Simulation summary

Mg4Au5Al [P4/mmm]; r²SCAN; bulk modulus: 99 GPa
orthorhombic Y4Pd3Si [Pmm2]; r²SCAN; plasma frequency: 3.20 eV; rms Fermi velocity: 3.67 ×10⁵ m/s; resistivity times mean free path: 19.9 ×10⁻¹⁶ Ω m²; lowest plasma frequency: 1.87 eV; highest plasma frequency: 3.80 eV; resistivity times mean free path along best axis: 14.5 ×10⁻¹⁶ Ω m²